Simulation summary

[HSE12s] Ir3PuB2 [P6/mmm], +2.4% (0001) biaxial strain, out-of-plane dimension fixed: theoretical electronic band gap = 0.00 eV